The reaction Si-CH3 + HBr → Si-Br + CH4 of one molecule with one Si-CH3 bond in hydrogenated amorphous silicon carbon nitride (SiCN:H) with 39 at.% H (model composition Si36N22C28H54) (at the bond site of the lowest-energy saddle point identified) was studied in r²SCAN+rVV10 (remark: barely checked against measurements; the glass is a bond-switching model; probably about 0.2 eV too low, to judge by coupled cluster on molecules; a higher saddle may lie on the way), where its activation barrier (from the molecule's lowest state beside the bond) equals 0.68 eV. Within RPBE//r²SCAN+rVV10, the etch step (*O)2SiCl2 + HCl(g) → (*O)SiCl3 + *OH (HCl breaking the Si-O back bond; once the site has reacted with 1 HCl) on a-SiO2 (4.1 OH/nm²) (attack on the 1.61 Å bond of the Si with pre-reaction bonds to O (1.60, 1.61 Å) and Cl (2.03, 2.04 Å), in a cell of 1.45 nm²) (remark: r2SCAN+rVV10 missed its lab check on barriers; one patch of a glass that a learned potential made; one site of one small amorphous model; the surface is metastable, as it has a lower form) is found to have an activation barrier (from the adsorbed state) of 1.50 eV, a transition-state energy (relative to the separated reactants) of 1.49 eV and a reverse barrier of 1.56 eV. Within HSE06-D3(BJ)//r²SCAN+rVV10, the reaction SnH2* → SnH* + H* (decomposition of an adsorbed fragment; the group's H moves to a surface Si atom that is bonded to its site) bridging neighbouring atoms of two dimers in one row (Si and Si) on clean Si(001)-(2×1) apart from the reaction site (cell cross-section 2.36 nm² parallel to the surface) (remark: r2SCAN+rVV10 missed its lab check on barriers; a state with two lone dangling bonds may have a lower, spin-polarized form) is found to have an activation barrier of 0.59 eV and a reverse barrier of 1.00 eV. The etch step O2(g) → 2 O (each on 3 Ru) (O2 breaking its O-O bond) on uncovered Ru(0001) surface (simulation cell with a 1.01 nm² cross-section parallel to the surface) was studied in r²SCAN+rVV10 (remark: not checked against measurements; no saddle was found), where its activation barrier (from the start of the path) equals 0.00 eV. Within optB88-vdW//r²SCAN+rVV10, the reaction Cu(hfac)2 → Cu(hfac)* + hfac* (Cu(hfac)2 = bis(hexafluoroacetylacetonato)copper) on Cu (111), bare (cell footprint 1.48 nm²) (remark: r2SCAN+rVV10 missed its lab check on barriers; a lower, reacted state exists; the adsorbed molecule has a nearly broken bond) is found to have an activation barrier (from the adsorbed state) of 0.05 eV. Within RPBE//r²SCAN+rVV10, the reaction Hf(MeCp)2Me(OMe) → Hf(MeCp)2Me* + OMe* (Hf(MeCp)2Me(OMe) = methoxo(methyl)bis(methylcyclopentadienyl)hafnium) on Mo (110), bare (cell footprint 1.12 nm²) (remark: r2SCAN+rVV10 missed its lab check on barriers; a higher saddle may lie on the way; crowded by its periodic images; the adsorbed molecule has a nearly broken bond) is found to have an activation barrier (from the adsorbed state) of 0.80 eV. The reaction O-H* + MoO2Cl2 → O-MoO2Cl* + HCl (first ligand exchange) on hydroxylated monoclinic ZrO2(-111), with 4.5 bridging OH per nm² (1.33 nm² cell) was studied in HSE06-D3(BJ)//r²SCAN+rVV10 (remark: r2SCAN+rVV10 missed its lab check on barriers), where its activation barrier (from the adsorbed state) equals 0.59 eV, its transition-state energy (relative to the separated reactants) equals -2.22 eV, its reverse barrier (from the adsorbed products) equals 0.34 eV and its overall barrier (largest rise from any state to a later one, desorption included) equals 0.68 eV. Within HSE06-D3(BJ)//r²SCAN+rVV10 with a ωB97M-V cluster correction, the reaction SiHCl3(g) → SiHCl2* + Cl* (dissociative adsorption; SiHCl2 goes to the Si atom and Cl to the Ga atom) at the two atoms of one dimer (bare Si and bare Ga) on otherwise H-saturated Si(001)(2×1) (cell cross-section 2.36 nm² parallel to the surface) (remark: r2SCAN+rVV10 missed its lab check on barriers) is found to have an activation barrier (from the adsorbed state) of 0.64 eV, a transition-state energy (relative to the separated reactants) of 0.12 eV and an overall barrier (largest rise from any state to a later one) of 0.64 eV. The reaction AsH3(g) → AsH2* + H* (dissociative adsorption) at the two atoms of one dimer (bare Si and bare Si) on clean Ge(001)-2×1, with its top layer of Si (2.56 nm² cell) was studied in r²SCAN+rVV10 (remark: this method missed its lab check on barriers), where its activation barrier (from the adsorbed state) equals 0.52 eV, its transition-state energy (relative to the separated reactants) equals -0.45 eV and its reverse barrier equals 2.09 eV. Within HSE06-D3(BJ)//r²SCAN+rVV10 with a CCSD(T) cluster correction, the etch step (*N)2(*NH)Si(OH) + HF(g) → (*N)2SiF(OH)···*NH2 (HF adding across the Si-N back bond (to *NH)) on β-Si3N4(0001) with a mixed termination of 6.0 OH nm⁻² and 6.0 NH nm⁻² (computational cell spanning 1.50 nm² in the surface plane) (remark: r2SCAN+rVV10 missed its lab check on barriers; the surface is metastable, as it has a lower form) is found to have an activation barrier (from the adsorbed state) of 1.23 eV, a transition-state energy (relative to the separated reactants) of 0.77 eV and a reverse barrier (from an intermediate) of 0.18 eV. The reaction SiH2Cl2(g) → SiHCl2* + H* (dissociative adsorption) at the two atoms of one dimer (bare Si and bare Si) on uncovered Si0.25Ge0.75(001) growth surface with 2×1 surface symmetry (cell cross-section 2.51 nm² parallel to the surface) was studied in rev-vdW-DF2//r²SCAN+rVV10 (remark: r2SCAN+rVV10 missed its lab check on barriers; one random arrangement of the alloy), where its activation barrier (from the adsorbed state) equals 0.23 eV, its transition-state energy (relative to the separated reactants) equals -0.12 eV, its reverse barrier equals 1.96 eV and its overall barrier (largest rise from any state to a later one) equals 0.23 eV. The reaction C5H13O2Si* + H* → C3H8 + C2H6O2Si* at a full inhibitor layer of trimethoxy(propyl)silane (bound by Si(nPr)(OMe)3 + H* → SiC5H13O2* + CH4O; 1.8 per nm²) on TiN(111), with a full layer of O in the places of the next N, and H on one O in three (1.62 nm² cell) was studied in r²SCAN+rVV10 (remark: this method missed its lab check on layers' densities and losses; a higher saddle may lie on the way), where its activation barrier equals 1.90 eV. Within rev-vdW-DF2//r²SCAN+rVV10, the reaction Si3H8(g) + H* → SiH3* + Si2H6(g) (exchange with a surface group; the molecule's Si atom gives one of its own H atoms to the leaving group, and takes the surface's) at a surface Ge atom on Ge(001)-2x1:H (cell cross-section 2.56 nm² parallel to the surface) (remark: not checked against measurements; a higher saddle may lie on the way) is found to have an activation barrier (from the adsorbed state) of 1.73 eV, a transition-state energy (relative to the separated reactants) of 1.30 eV, a reverse barrier (from the adsorbed products) of 1.94 eV and an overall barrier (largest rise from any state to a later one, desorption included) of 1.73 eV. The reaction Hf(MeCp)2Me2 → HfC13H15* + H* + H* + CH3* (in which further bonds part too; Hf(MeCp)2Me2 = dimethylbis(methylcyclopentadienyl)hafnium) on bare W(110) (1.13 nm² cell) was studied in rev-vdW-DF2//r²SCAN+rVV10 (remark: r2SCAN+rVV10 missed its lab check on barriers; a higher saddle may lie on the way; crowded by its periodic images; other bonds change too; the adsorbed molecule has a nearly broken bond), where its activation barrier (from the adsorbed state) equals 0.19 eV. The reaction Ga(CH3)3(g) → Ga(CH3)2* + CH3* (dissociative adsorption; Ga(CH3)2 goes to the As atom and CH3 to the In atom) at two bonded surface atoms (bare In and bare As) on clean InAs (110) facet (cell cross-section 1.57 nm² parallel to the surface) was studied in RPBE//r²SCAN+rVV10 (remark: r2SCAN+rVV10 missed its lab check on barriers), where its activation barrier (from the adsorbed state) equals 0.34 eV, its transition-state energy (relative to the separated reactants) equals 0.47 eV, its reverse barrier equals 0.39 eV and its overall barrier (largest rise from any state to a later one) equals 0.47 eV. The reaction Si-H + HF → Si-F + H2 of one molecule with one Si-H bond in a-Si:H (10% H, H12Si108 cell) (arithmetic mean across 3 typical bonds) was studied in r²SCAN+rVV10 (remark: barely checked against measurements; a learned potential made the glass; probably about 0.2 eV too low, to judge by coupled cluster on molecules), where its activation barrier (from the molecule's lowest state beside the bond) equals 1.39 eV. Within HSE06-D3(BJ)//r²SCAN+rVV10, the reaction O-H* + (O)2AlCl* → (O)3Al* + HCl (later ligand exchange; following O-H* + AlCl3 → O-AlCl2* + HCl and then O-H* + O-AlCl2* → (O)2AlCl* + HCl; the grafted Al is bonded to two O and one OH of the surface) on hydroxylated α-Al2O3(0001), with 15.3 bridging OH per nm² (1.37 nm² cell) (remark: r2SCAN+rVV10 missed its lab check on barriers; the products lie above the transition state; the saddle covers only part of the step) is found to have an activation barrier of 1.40 eV and an overall barrier (largest rise from any state to a later one, desorption included) of 2.08 eV. The reaction PH3(g) → PH2* + H* (dissociative adsorption) at the two atoms of one dimer (bare Si and bare Si) on clean Si(001)-(2×1) with one C atom in the nearest equivalent top-layer site not bonded to the reaction site (cell cross-section 2.36 nm² parallel to the surface) was studied in HSE06-D3(BJ)//r²SCAN+rVV10 (remark: r2SCAN+rVV10 missed its lab check on barriers), where its activation barrier (from the adsorbed state) equals 0.76 eV, its transition-state energy (relative to the separated reactants) equals -0.61 eV and its reverse barrier equals 1.83 eV. The reaction PH3(g) → PH2* + H* (dissociative adsorption; PH2 goes to the Ga atom and H to the Ge atom) at the two atoms of one dimer (bare Ge and bare Ga) on bare Ge(001)-2×1 surface (cell cross-section 2.56 nm² parallel to the surface) was studied in r²SCAN+rVV10 (remark: this method missed its lab check on barriers; the adsorbed state is at another site), where its activation barrier (from the adsorbed state) equals 1.25 eV. The reaction Hf(NMe2)4 → HfC8H24N4(H)* (in which the surface's O-H bond parts, with what it took from the surface in brackets; Hf(NMe2)4 = tetrakis(dimethylamido)hafnium) at a full inhibitor layer of 1,3-dimethylimidazol-2-ylidene (bound by IMe + H* → C5H9N2*; 0.8 per nm²) on a-HfO2 (6.7 OH/nm²) (cell footprint 1.19 nm²) was studied in optB88-vdW//r²SCAN+rVV10 (remark: not checked against measurements; crowded by its periodic images; one patch of a glass that a learned potential made), where its activation barrier (from the adsorbed state) equals 0.71 eV. Within rev-vdW-DF2//r²SCAN+rVV10, the reaction Cl* + H* → HCl(g) (recombinative desorption) at neighbouring atoms of two dimers in one row (Si-Cl and Si-H) on otherwise clean Si(001)-(2×1) with one subsurface As atom directly below the reaction site (cell cross-section 2.36 nm² parallel to the surface) (remark: r2SCAN+rVV10 missed its lab check on barriers; no saddle was found) is found to have an activation barrier of 2.61 eV. The reaction Si-N + H2O → Si-OH + H-N of one molecule with one Si-N bond in amorphous Hf2Si2O5N2 (at one 1.7 Å bond picked as typical, with the attacked Si bonded to 2 O and 2 N, and the leaving N to 3 Si at angles of 122° and 123° to the bond) was studied in r²SCAN+rVV10 (remark: barely checked against measurements; a learned potential made the glass; other bonds change too; probably about 0.2 eV too low, to judge by coupled cluster on molecules; the search is unsure in glasses with a metal; the highest of 2 saddles; includes the molecule's move from another atom, where it may react more easily; the attacked bond doesn't fully break; a higher saddle may lie on the way), where its activation barrier (from the molecule's lowest state beside the bond) equals 2.75 eV. The reaction O-H* + HfCp2Cl2 → O-Hf(C5H5)Cl2* + CpH (HfCp2Cl2 = dichlorobis(cyclopentadienyl)hafnium) on Cu2O(100) with 5.6 bridging OH/nm² (model of native copper oxide) (cell footprint 1.43 nm²) was studied in rev-vdW-DF2//r²SCAN+rVV10 (remark: r2SCAN+rVV10 missed its lab check on barriers), where its activation barrier (from the adsorbed state) equals 1.30 eV and its transition-state energy (relative to the separated reactants) equals 0.36 eV. The reaction SiH2* → SiH* + H* (decomposition of an adsorbed fragment; the group's H moves to a surface Si atom that is two bonds from its site) bridging the two atoms of one dimer (Si and Si) on otherwise clean Si(001)-2×1, with one P atom just under the site (2.36 nm² cell) was studied in RPBE//r²SCAN+rVV10 (remark: r2SCAN+rVV10 missed its lab check on barriers), where its activation barrier equals 0.64 eV and its reverse barrier equals 0.84 eV. Within r²SCAN+rVV10, the reaction PH2* → PH* + H* (decomposition of an adsorbed fragment; the group's H moves to a surface As atom that is three or more bonds from its site, and its P atom bonds to a surface Ga atom that is two bonds from its site) at two bonded surface atoms (Ga-PH2 and As-H) on otherwise unpassivated GaAs(110) surface (cell cross-section 1.35 nm² parallel to the surface) (remark: this method missed its lab check on barriers) is found to have an activation barrier of 1.80 eV and a reverse barrier of 0.42 eV. The reaction Si-O + H2O → Si-OH + H-O of one molecule with one Si-O bond in SiO2 glass with six Si atoms per OH group (represented by Si36O75H6) (at the bond site of the lowest-energy saddle point identified) was studied in PBE0-D3(BJ) on r²SCAN+rVV10 geometries (remark: barely checked against measurements; the glass is a bond-switching model; probably about 0.2 eV too low, to judge by coupled cluster on molecules), where its activation barrier (from the molecule's lowest state beside the bond) equals 0.71 eV.